Simulation summary

- Hf₃B [Pnma, orthorhombic]: DFT-r2SCAN net moment 0.0 μB per atom
- PtO(NO₃)₂ [P2₁, monoclinic]: r²SCAN+rVV10 net moment 0.0 μB per atom